First-principles data

Calculations on the reaction O-H* + Ru(EtCp)(NC4H4) → O-Ru(NC4H4)* + EtCpH (Ru(EtCp)(NC4H4) = (ethylcyclopentadienyl)(pyrrolyl)ruthenium) on amorphous SiO2 film surface with an areal OH density of 4.1/nm² (cell footprint 1.45 nm², gas pressure set to 10 Pa) with transition-state theory on r2SCAN+rVV10 (remark: this method missed its lab check on sticking probabilities; a lower path may exist; one patch of a glass that a learned potential made; the adsorbed and transition states count from slightly different forms of the surface; the reference surface relaxed to a lower form; the slab has a lower form; with estimated vibrations) yield a log10 of the prefactor of the reaction from the adsorbed state in s⁻¹ (250 °C) of 12.6 and a log10 of the rate constant of the reaction from the adsorbed state in s⁻¹ (250 °C) of -5.6.